Computed values

1. Ga3AlAs4 (space group P-42m), Ge substituting for Ga (site 2 of 2), under -1.2% of biaxial strain in the (001) plane, 1 in 12: WC substitution energy 1.36 eV
2. Al3B2P5 (space group Cm, No. 8), S-on-P substitution (next to 1 Al and 3 B), 1 in 15: MACE-MPA-0+D3(BJ) (machine-learned potential) substitution energy -0.58 eV
3. 2H-MoS2 (space group P63/mmc), I substituting for S, under +1% of biaxial strain in the (0001) plane, 1 in 16: PET-OMat-S+D3(BJ) (machine-learned potential) substitution energy 1.26 eV
4. LaBN2 (space group P-1, No. 2), C-on-N substitution (site 5 of 6), 1 in 12: SevenNet-l3i5+D3(BJ) (machine-learned potential) substitution energy 4.16 eV
5. orthorhombic CaBr2, Se-on-Br substitution, 1 in 16: DFT-LDA (remark: doubtful: it includes the strain energy of another functional's geometry) substitution energy 2.95 eV
6. Ga3AsSb2 (space group I-4m2, No. 119), Se-on-As substitution, 1 in 5: PBE+D3 substitution energy -0.04 eV
7. CaB6 (space group Pm-3m, No. 221), Sr-on-Ca substitution, 1 in 8: DFT (PBEsol) (remark: doubtful: it includes the strain energy of another functional's geometry) substitution energy -0.35 eV
8. NaAgBr2 (space group R-3m, No. 166), S-on-Br substitution, 1 in 14: PW91 (remark: doubtful: it includes the strain energy of another functional's geometry) substitution energy 2.01 eV
9. Hf4CN2 (space group I4/mmm), B substituting for N, 1 in 10: r2SCAN meta-GGA (remark: doubtful) substitution energy 2.60 eV
10. AlWZrC (space group P-6m2, No. 187), Nb-on-Zr substitution, 1 in 8: r2SCAN meta-GGA substitution energy 0.20 eV
11. ordered Sc0.25Ga0.5Al0.25N (space group P-42m, No. 111), Co-on-Al substitution, 1 in 4: DFT (PBE) substitution energy 4.31 eV
12. hcp Li (space group P63/mmc), Zn substituting for Li, 1 in 36: SevenNet-l3i5 (machine-learned potential) substitution energy -0.46 eV
13. Mg4S3Te (space group Pm), Br substituting for Te (site 2 of 2), 1 in 4: DFT (PBEsol) substitution energy 0.45 eV
14. 2H-AlN, Ge-on-Al substitution, 1 in 18: DFT (PBEsol) (remark: doubtful: the cell isn't fully relaxed) substitution energy 4.75 eV
15. B4N3P (space group Cm, No. 8), O-on-N substitution (site 2 of 3), 1 in 12: DFT (PBE) substitution energy 0.22 eV
16. TiTaAl4 (space group Amm2), Si substituting for Al (site 4 of 4), 1 in 24: MACE-MPA-0 (machine-learned potential) substitution energy 0.02 eV
17. zinc blende GaAs (space group F-43m, No. 216), Be-on-Ga substitution, 1 in 27: DFT (PBE) (remark: doubtful) substitution energy 0.65 eV
18. thortveitite-type In2Ge2O7 (space group C2/m, No. 12), Si-on-In substitution, 1 in 6: PBE+D3(BJ) (remark: doubtful: it includes the strain energy of another functional's geometry) substitution energy -1.63 eV
19. Ru4GeSi3 (space group R3), Ir substituting for Ru (next to 1 Ge, 6 Ru and 6 Si), 1 in 16: rev-vdW-DF2 (remark: doubtful: it includes the strain energy of another functional's geometry) substitution energy 0.20 eV
20. TiLi4O4 (space group Cmcm, No. 63), vanadium-on-Ti substitution, 1 in 4: AM05 (remark: doubtful: it includes the strain energy of another functional's geometry) substitution energy 2.53 eV
21. IrTiO4 (space group Pmmm, No. 47), P-on-O substitution (next to 1 Ir and 2 Ti), 1 in 16: DFT (PBE) substitution energy 5.64 eV
22. 4H-SiC, Al-on-Si substitution (site 1 of 2), 1 in 16: revPBE+D3(BJ) (remark: doubtful: it includes the strain energy of another functional's geometry) substitution energy 1.95 eV
23. thortveitite-type Mg2As2O7, Si-on-As substitution, 1 in 6: r²SCAN+D3(BJ) (remark: doubtful: it includes the strain energy of another functional's geometry) substitution energy -2.76 eV
24. Hg2STe (space group R3m), As substituting for Te, 1 in 7: DFT-LDA (remark: doubtful: it includes the strain energy of another functional's geometry) substitution energy 0.63 eV
25. Sc5YN6 (space group P2/m, No. 10), Ga-on-Sc substitution (site 1 of 3), 1 in 10: DFT-LDA (remark: doubtful: it includes the strain energy of another functional's geometry) substitution energy 4.63 eV
26. anti-bixbyite Mg3P2, As-on-P substitution (site 1 of 2), 1 in 16: revTPSS (remark: doubtful: it includes the strain energy of another functional's geometry) substitution energy 0.13 eV
27. ordered InAs0.5Sb0.5 (space group P-4m2, No. 115), Te-on-As substitution, 1 in 8: PET-OMat-S (machine-learned potential) substitution energy -0.31 eV
28. AgPdMg2 (space group P4/mmm, No. 123), Li-on-Ag substitution, 1 in 8: vdW-DF2 (remark: doubtful: it includes the strain energy of another functional's geometry) substitution energy 0.19 eV
29. ordered Sn0.25Ge0.75 (space group Fmm2, No. 42), Ga-on-Sn substitution, 1 in 8: AM05 (remark: doubtful: it includes the strain energy of another functional's geometry) substitution energy 0.02 eV
30. Zn2Na2O3 (space group P4_32_12, No. 96), Cl-on-O substitution (4-fold site), 1 in 12: DFT (PBEsol) substitution energy 1.96 eV
31. ordered In0.4Ga0.2Al0.4N (space group R3m, No. 160), O-on-N substitution (next to 3 Ga and 1 In), 1 in 15: DFT-LDA (remark: doubtful: it includes the strain energy of another functional's geometry) substitution energy -1.16 eV
32. zinc blende AlP, S-on-P substitution, 1 in 27: DFT (PBE) (remark: doubtful) substitution energy 0.17 eV